Computed values

At the PBEsol level, Cs<sub>6</sub>AuCuO<sub>2</sub> (space group P-6m2, hexagonal) (biaxial ε<sub>∥</sub> = -1%, (0001) plane) (remark: doubtful) shows a mean in-plane stress, positive in tension of -0.252 GPa. At the PBE level, low cristobalite (SiO<sub>2</sub>) (-1.5% uniaxial deformation along [001], cell otherwise fixed) shows a mean distance to the nearest neighbour of 1.625 Å, a shortest distance from O to its first shell of neighbours of 1.625 Å and a longest distance from O to its first shell of neighbours of 1.625 Å. According to PET-MAD-S 1.6+D3(BJ) (machine-learned potential), Sr<sub>2</sub>H<sub>2</sub>ClBr (space group P4mm, tetragonal) (ε_[100] = +0.8%, uniaxial) has a volume of 20.5 Å³/atom. According to rVV10, Ge2Ga2O5 (space group P-3m1) has a lattice constant a of 3.145 Å, a lattice constant c of 12.82 Å, a density of 5.514 g/cm³ and a mean distance to the nearest neighbour of 2.157 Å. At the PW91 level, pyrochlore Lu2Hf2O7 (space group Fd-3m) (remark: doubtful) shows a hole mass (harmonic mean over directions) of 0.762 m_e. According to PBEsol, HfZr<sub>2</sub>Nb<sub>2</sub>N<sub>5</sub> (space group I4mm, tetragonal) has a volume of 11.2 Å³/atom. According to PBEsol, MgBeSe2 (space group R-3m) has a lowest optical phonon at the zone centre (negative if imaginary) of 79.51 cm⁻¹. At the PBEsol level, In<sub>2</sub>GaAl<sub>2</sub>P<sub>5</sub> (space group R3m, rhombohedral) (ε_[1-100] = +1.2%, uniaxial) (remark: doubtful) shows a mean electronic relative permittivity of 9.886 and a long-wavelength refractive index (mean over directions) of 3.144. At the AM05 level, CaCoNiP<sub>2</sub> (space group I-4m2, tetragonal) shows a net magnetic moment of 0.11 μB/atom. At the PBEsol+U level, α-HFeO<sub>2</sub> (biaxial ε<sub>∥</sub> = +3%, (010) plane) shows a net magnetic moment of 0.00 μB/atom. According to PBEsol, Hf2CB (space group R-3m) has a volume of 13.0 Å³/atom. According to r²SCAN, Ta<sub>5</sub>NbN<sub>3</sub> (space group Cm, monoclinic) (biaxial ε<sub>∥</sub> = -1%, (001) plane) has a density of states within about 0.2 eV of the Fermi level of 0.334 states/eV per atom, an energy relative to the unstrained cell of 3.807 meV/atom and a mean in-plane stress, positive in tension of -4.706 GPa. According to optB88-vdW, LiPt<sub>2</sub>Sn (space group Fm-3m, cubic) has a density of states within about 0.2 eV of the Fermi level of 0.454 states/eV per atom and a mean Fermi velocity of 7.740 10⁵ m/s. At the PW91 level, WNi2Al (space group Fm-3m) shows a volume of 12.9 Å³/atom. According to rigid-ion Morse (force field), Sn<sub>3</sub>SiO<sub>8</sub> (space group Immm, orthorhombic) (remark: without LO-TO splitting) has a highest zone-center phonon frequency of 932 cm-1. When unstrained SiC (cubic, F-43m) is measured, the smallest direct gap is 6.0 eV (300 K). At the GFN1-xTB (tight binding) level, 4H-SiC (space group P6<sub>3</sub>mc, hexagonal) (biaxial ε<sub>∥</sub> = +3%, (0001) plane) shows a calculated smallest direct gap of 3.136 eV.